DFT results

Within GGA-PBEsol, SnGe (space group R3m) (-0.8% equibiaxial strain in (0001)) is found to have a lattice parameter a of 4.283 Å, a lattice constant c of 53.58 Å, a theoretical density of 5.599 g/cm3, an average nearest-neighbor distance of 2.588 Å, a shortest Ge nearest-neighbour distance of 2.461 Å and a maximum first-shell bond length around germanium of 2.658 Å.
Within PBE+D3(BJ), InBSb2 (space group R3) is found to have a volume per atom of 24.3 A^3/atom.
Within PET-OMat-S (machine-learned potential), TiVO4 (space group Pnc2) (uniaxial strain ε = -2% along [001]) is found to have a strain energy of 2.654 meV per atom and an applied uniaxial stress (σ > 0 for tension) of -4.155 GPa.
Within r²SCAN, TaWSi4 (space group Cmmm) (uniaxial strain ε = -1.5% along [001]) is found to have a density of states within about 0.2 eV of the Fermi energy of 0.224 states/eV per atom, a strain energy of 4.580 meV per atom and an applied uniaxial stress (σ > 0 for tension) of -6.936 GPa.
HfZrS4 (space group R-3m) was studied in GGA-PBEsol, where its volume per atom equals 18.3 A^3/atom.
Within LDA, Hf3NiSi4 (space group Pm) (7.5 GPa) is found to have a density of states at the Fermi level of 0.471 states/eV per atom.
TiMo3Fe8 (space group P3m1) (uniaxial strain ε = -1% along [0001]) was studied in LDA, where its density of states within about 0.4 eV of the Fermi energy equals 1.365 states/eV per atom, its strain energy equals 1.239 meV per atom and its applied uniaxial stress (σ > 0 for tension) equals -3.901 GPa.
Within GGA-PBEsol, Ba2RuSnO6 (space group P4/mmm) (remark: doubtful: it includes the strain energy of another functional's geometry) is found to have a ΔHf of -2.21 eV per atom.
Within GGA-PBE, a 2D sheet of Sn2PtS4Se2 (+1.6% in-plane biaxial strain) is found to have a lowest optical phonon frequency at Γ (imaginary shown as negative) of 55.13 cm^-1.
Within r²SCAN, Pt2SiGe (space group Pmc2_1) (remark: doubtful: it includes the strain energy of another functional's geometry) is found to have a ΔHf of -0.57 eV per atom.
RbLi4La (space group P6/mmm) was studied in LDA, where its theoretical E_gap equals 0.00 eV.
Mg3Sn5O8 (space group P4mm) was studied in PBEsol+D3 (remark: doubtful: it includes the strain energy of another functional's geometry), where its ΔHf equals -1.79 eV per atom.